amorphous Ta2O5 (4.7 OH per nm²) that has undergone O-H* + MoO2Br2 → O-MoO2Br* + HBr, reaction MoO2Br* + H2 → MoHO2* + HBr, 1.27 nm² cell | r2SCAN+rVV10 (remark: one patch of a glass that a learned potential made; the precursor's own reaction is doubtful; the slab has a lower form) | H-Br distance at the transition state (a bond that the reaction forms) 1.72 Å | Mo-H distance at the transition state (a bond that the reaction forms) 1.85 Å | H-H distance at the transition state (a bond that the reaction breaks) 1.00 Å | Mo-Br distance at the transition state (a bond that the reaction breaks) 3.07 Å | lower bound on the transition state's imaginary frequency 280 cm-1 | zero-point correction to the transition-state energy (relative to the separated reactants) 0.08 eV